amorphous SiO2 with 4.1 OH per nm², reaction O-[C4H12NSi]* + Zr(NMe2)4 → O-Zr(NMe2)3* + [C4H12NSi]NMe2 (Zr(NMe2)4 = tetrakis(dimethylamido)zirconium) at a full inhibitor layer of bis(dimethylamino)dimethylsilane (bound by SiMe2(NMe2)2 + H* → SiC4H12N* + C2H7N; 2.1 per nm²), less one molecule per cell,, 1.45 nm² cell, gas at 10 Pa by transition-state theory on ωB97M-V//r2SCAN+rVV10 (remark: not checked against measurements; one patch of a glass that a learned potential made; the reference layer relaxed to a lower form; the slab has a lower form; with estimated vibrations) → log₁₀ of the net reaction rate per surface site (s⁻¹) at 150 °C, side reactions ignored -11.1, log₁₀ of the net reaction rate per surface site (s⁻¹) at 250 °C, side reactions ignored -10.0, log₁₀ of the net reaction rate per surface site (s⁻¹) at 350 °C, side reactions ignored -9.2
amorphous Al2O3 with 7.2 OH per nm², reaction SiMe3(NMe2) → SiMe3* + NMe2* (SiMe3(NMe2) = (dimethylamino)trimethylsilane), 1.11 nm² cell, gas at 10 Pa by transition-state theory on rev-vdW-DF2//r2SCAN+rVV10 (remark: this method missed its lab check on sticking probabilities; one patch of a glass that a learned potential made; the product can fall back, so it assumes a further step that takes 1 s; the slab has a lower form; with estimated vibrations) → log₁₀ of the net reaction rate per surface site (s⁻¹) at 150 °C, side reactions ignored -18.1, log₁₀ of the net reaction rate per surface site (s⁻¹) at 250 °C, side reactions ignored -17.7, log₁₀ of the net reaction rate per surface site (s⁻¹) at 350 °C, side reactions ignored -17.4, log₁₀ of the net reaction rate per surface site (s⁻¹) at 450 °C, side reactions ignored -17.2
clean Cu(111) surface, reaction HfCpCl3 → Hf(C5H5)Cl2* + Cl* (HfCpCl3 = trichloro(cyclopentadienyl)hafnium), 0.88 nm² cell, gas at 10 Pa by transition-state theory on optB88-vdW//r2SCAN+rVV10 (remark: r2SCAN+rVV10 missed its lab check on sticking probabilities; the product can fall back, so it assumes a further step that takes 1 s) → log₁₀ of the net reaction rate per surface site (s⁻¹) at 150 °C, side reactions ignored -4.8, log₁₀ of the net reaction rate per surface site (s⁻¹) at 250 °C, side reactions ignored -6.5, log₁₀ of the net reaction rate per surface site (s⁻¹) at 350 °C, side reactions ignored -7.6, log₁₀ of the net reaction rate per surface site (s⁻¹) at 450 °C, side reactions ignored -8.4
Ru(0001), with a quarter layer of O in hcp hollows (2×2), reaction BuSH → SBu* + H* (by S-H scission, with the H going to the surface's O; BuSH = butanethiol), 1.01 nm² cell, gas at 10 Pa by transition-state theory on optB88-vdW//r2SCAN+rVV10 (remark: r2SCAN+rVV10 missed its lab check on sticking probabilities; the product can fall back, so it assumes a further step that takes 1 s) → log₁₀ of the net reaction rate per surface site (s⁻¹) at 150 °C, side reactions ignored 2.7, log₁₀ of the net reaction rate per surface site (s⁻¹) at 250 °C, side reactions ignored 2.4, log₁₀ of the net reaction rate per surface site (s⁻¹) at 350 °C, side reactions ignored 1.5, log₁₀ of the net reaction rate per surface site (s⁻¹) at 450 °C, side reactions ignored -0.3
amorphous Si3N4 with 4.3 NH2 and 4.3 NH per nm², reaction N-H* + Ru(tmm)(CO)3 → N-Ru(CO)3(tmm·H)* (Ru(tmm)(CO)3 = tricarbonyl(trimethylenemethane)ruthenium) at a full inhibitor layer of butylamine (bound by BuNH2 → C4H11N*; 1.7 per nm²), less one molecule per cell,, 1.16 nm² cell, gas at 10 Pa by transition-state theory on ωB97M-V//r2SCAN+rVV10 (remark: not checked against measurements; a lower path may exist; from a constrained structure, not a true saddle; its edge-sharing tetrahedra may be unusually reactive; one patch of a glass that a learned potential made; the product can fall back, so it assumes a further step that takes 1 s; the slab has a lower form; the true top may be higher; with estimated vibrations) → log₁₀ of the net reaction rate per surface site (s⁻¹) at 150 °C, side reactions ignored -12.2, log₁₀ of the net reaction rate per surface site (s⁻¹) at 250 °C, side reactions ignored -12.5, log₁₀ of the net reaction rate per surface site (s⁻¹) at 350 °C, side reactions ignored -12.6
clean TiN(100), reaction [C6H13S]* + MoO2Cl2 → Cl* + [C6H13S]MoO2Cl at a full inhibitor layer of hexanethiol (bound by HexSH → C6H13S* + ½ H2; 5.6 per nm²), less one molecule per cell,, 1.78 nm² cell, gas at 10 Pa by transition-state theory on optB88-vdW//r2SCAN+rVV10 (remark: not checked against measurements; a lower path may exist; from a constrained structure, not a true saddle; its electronic state is in doubt; the top may be a constrained point on the way into the layer; with estimated vibrations) → log₁₀ of the net reaction rate per surface site (s⁻¹) at 250 °C, side reactions ignored -11.7, log₁₀ of the net reaction rate per surface site (s⁻¹) at 400 °C, side reactions ignored -5.8, log₁₀ of the net reaction rate per surface site (s⁻¹) at 550 °C, side reactions ignored -2.0
clean W(110) surface, reaction Hf(OiPr)4 → Hf(OiPr)3* + OiPr* (Hf(OiPr)4 = tetraisopropoxohafnium) at a full inhibitor layer of aniline (bound by aniline → C6H6N* + ½ H2; 2.0 per nm²), less one molecule per cell,, 1.48 nm² cell, gas at 10 Pa by transition-state theory on rev-vdW-DF2//r2SCAN+rVV10 (remark: not checked against measurements; an unconfirmed saddle; the product can fall back, so it assumes a further step that takes 1 s; with estimated vibrations) → log₁₀ of the net reaction rate per surface site (s⁻¹) at 150 °C, side reactions ignored -6.9, log₁₀ of the net reaction rate per surface site (s⁻¹) at 250 °C, side reactions ignored -5.6, log₁₀ of the net reaction rate per surface site (s⁻¹) at 350 °C, side reactions ignored -4.7
a-TiO2 (4.1 OH/nm²), reaction O-H* + Ru(tmm)(CO)3 → O-Ru(CO)3(tmm·H)* (Ru(tmm)(CO)3 = tricarbonyl(trimethylenemethane)ruthenium) at a full inhibitor layer of (dimethylamino)trimethylsilane (bound by SiMe3(NMe2) + H* → SiC3H9* + C2H7N; 3.4 per nm²), less one molecule per cell,, 1.46 nm² cell, gas at 10 Pa by transition-state theory on optB88-vdW//r2SCAN+rVV10 (remark: not checked against measurements; one patch of a glass that a learned potential made; the product can fall back, so it assumes a further step that takes 1 s; with estimated vibrations) → log₁₀ of the net reaction rate per surface site (s⁻¹) at 150 °C, side reactions ignored -2.9, log₁₀ of the net reaction rate per surface site (s⁻¹) at 250 °C, side reactions ignored -5.0, log₁₀ of the net reaction rate per surface site (s⁻¹) at 350 °C, side reactions ignored -6.4